Within r²SCAN and r²SCAN+rVV10, 2H-WTe2 (space group P6_3/mmc) is found to have a highest polar longitudinal frequency of 246 cm-1.
GeO2 (space group Pna21) was studied in DFT (r2SCAN), where its highest polar longitudinal frequency equals 965 cm-1.
cubic PdCa6O8 (space group Fm-3m) was studied in DFT (r2SCAN), where its highest polar longitudinal frequency equals 576 cm-1.
Within r²SCAN+U+rVV10 and HSE06, monoclinic CoCl2·2H2O (space group C2/m) (remark: has imaginary modes) is found to have a highest polar longitudinal frequency of 3650 cm-1.
Within DFT (r2SCAN), monoclinic Y3LiSi2O8F2 (space group C2/c) is found to have a highest polar longitudinal frequency of 1026 cm-1.
perovskite HfBaS3 was studied in DFT (r2SCAN), where its highest polar longitudinal frequency equals 360 cm-1.
Ba4P3 (space group Pbam) was studied in r²SCAN and r²SCAN+rVV10, where its highest polar longitudinal frequency equals 268 cm-1.
wolframite-type ScNbO4 (space group P2/c) was studied in DFT (r2SCAN), where its highest polar longitudinal frequency equals 850 cm-1.
Within PBEsol+U, tetragonal Ru2MgO6 (space group P4_2/mnm) is found to have a highest polar longitudinal frequency of 764 cm-1.
MgZnSnO4 (space group Imma) was studied in DFT (r2SCAN), where its highest polar longitudinal frequency equals 695 cm-1.
rhombohedral YbRb4I6 (space group R-3c) was studied in r²SCAN and r²SCAN+rVV10, where its highest polar longitudinal frequency equals 119 cm-1.
Within r²SCAN and r²SCAN+rVV10, rhombohedral Al3Ba3P5 (space group R-3c) is found to have a highest polar longitudinal frequency of 464 cm-1.
tetragonal CrZnMg2N4 (space group I-42m) was studied in DFT (r2SCAN), where its highest polar longitudinal frequency equals 864 cm-1.
Within r²SCAN and r²SCAN+rVV10, SrIn(BF4)F2 (space group P1) is found to have a highest polar longitudinal frequency of 1162 cm-1.
trigonal Ca2BaS3 (space group P-3m1) was studied in r²SCAN and r²SCAN+rVV10, where its highest polar longitudinal frequency equals 325 cm-1.
Within DFT (r2SCAN), orthorhombic Ga6La4O15 (space group Ima2) is found to have a highest polar longitudinal frequency of 761 cm-1.